DFT results

gaseous NFCl⁻, triplet, in loosely held pieces, anion of: chlorofluoronitrogen | ωB97X-D3(BJ) (remark: a ground state's spin is unsure) | distance between the nitrogen and fluorine atoms 1.324 Å | distance between the nitrogen and chlorine atoms 3.063 Å | Cl–N–F angle 96 degrees